First-principles data

r2SCAN+rVV10 run on amorphous SiO2 with a surface OH density of 4.1 nm⁻², band of the Si-O stretch of O bonded to Hf and Si (the higher in wavenumber of 2 such; one mode per cell) at the reacting site after the step O-H* + O-Hf(NEtMe)3* → (O)2Hf(NEtMe)2* + HNEtMe (earlier: Hf(NEtMe)4 binds at O-H and loses NEtMe as HNEtMe), 1.5 nm² cell (remark: not checked against measurements; one small patch, and a learned potential made the glass; the product may have lower forms) finished: infrared intensity (per cell, field normal to the surface) = 160 km/mol
PBEsol run on otherwise H-passivated Si(001)-(2×1) surface, band of the twist of SiH2 bonded to Cl and Ge (one mode per cell) at the reacting site after the step SiH2Cl2(g) → SiH2Cl* + Cl* (at the two atoms of one dimer (bare Si and bare Ge)), 2.4 nm² cell (remark: not checked against measurements; the product may have lower forms) finished: infrared intensity (per cell, field normal to the surface) = 0.0 km/mol
rev-vdW-DF2 run on adsorbate-free β-Si3N4(0001) surface, band of the antisymmetric deformation of CH3 bonded to C (mixed with the antisymmetric deformation of CH3 bonded to N; scissor of CH2 bonded to C and N; 10 modes per cell) at the reacting site after the step Hf(NEtMe)4 → Hf(NEtMe)3* + NEtMe*, 1.5 nm² cell (remark: not checked against measurements; the product may have lower forms) finished: infrared intensity (per cell, field normal to the surface) = 24 km/mol